Computed values

Calculations on ordered W$_{0.5}$Mo$_{0.5}$N in Pmm2, #25 with PET-OMat-S (machine-learned potential) yield a formation enthalpy of -0.31 eV/atom.
Calculations on the (11-20) surface plane of ordered ZnS$_{0.6}$Se$_{0.4}$ in R3m, #160 (thickness t = 5.8 Å) with DFT-PBE (remark: doubtful: it includes the strain energy of another functional's geometry) yield an E$_{surf}$ of 0.37 J/m^2.
In experiments on bulk AlAs (F-43m), the band gap is 2.16 eV (298 K). With DFT-PBEsol, we obtain for the (110) surface of zinc-blende AlAs in F-43m (14.1 Å film) a computed E$_{gap}$ of 0.74 eV.
Calculations on WMoSi4 in C2/m with DFT-PBEsol yield a shortest interatomic distance of 2.584 Å.
With DFT-r2SCAN, we obtain for the (110) surface of NbP in I41md (4.7 Å film) an E$_{surf}$ of 2.09 J/m^2.
With DFT-PBEsol, we obtain for the (110) surface plane of thortveitite-type yttrium disilicate (thickness t = 16.3 Å) a computed E$_{gap}$ of 4.21 eV.
With DFT-PBE, we obtain for a neutral titanium antisite on the yttrium site (next to 1 Ge, 4 Si and 4 Ti) in Y$_{2}$Ti$_{2}$GeSi in P4mm, #99 (24 atoms per supercell) a density of electronic states g(E) within roughly 0.4 eV on either side of the Fermi level of 0.981 states/eV per atom.
Experimentally, (As2O5)3(H2O)5 (phase not stated) has a formation enthalpy of -1007.5 kcal/mol (298 K). Calculations on triarsenic acid (H$_{5}$As$_{3}$O$_{10}$) in P-1, #2 with DFT (LDA) yield a formation enthalpy of -1.30 eV/atom.
Calculations on Al substituting for Cd in Ti2CdPb in Pmmm (1 in 8) with DFT-PBE yield a substitution energy E$_{sub}$ of -0.52 eV.
With MACE-MPA-0 (machine-learned potential), we obtain for CaGaSi$_{3}$ in Fmm2, #42 (remark: doubtful: it relaxed to a cell whose proportions differ from the given one's by over 8%) a v$_{t}$ (polycrystal) of 1.911 km/s and a θ$_{D}$ from elastic constants of 239.9 K.
Calculations on a neutral sulfur antisite on the selenium site in Zn$_{4}$S$_{2}$SeTe in Pm, #6 (pure-element reservoirs, 32-atom supercell) with SevenNet-l3i5 (machine-learned potential) yield an energy of formation of -0.06 eV.
Calculations on Ta$_{2}$W$_{2}$CN$_{3}$ in P3m1, #156 with DFT-PBE yield a density of electronic states g(E) within roughly 0.4 eV on either side of the Fermi level of 0.231 states/eV per atom.